Calculations on MgZnSi2N4 [Pc] (+1.2% uniaxial strain along [010]) with PET-OMat-S (machine-learned potential) yield an average volume per atom of 10.8 A^3/atom. With SevenNet-0 (machine-learned potential), we obtain for Bi₂RuCoO₆ [P4/mmm, #123] an average volume per atom of 12.2 A^3/atom.